First-principles data

[DFT-HSE06] SrIn2I4 (C2/m), (100) surface, 12.2 Å film: calculated smallest direct gap = 3.278 eV
[DFT-PBEsol] Au5Ag4Ge (#123) (remark: without LO-TO splitting): highest zone-center phonon frequency = 165 cm⁻¹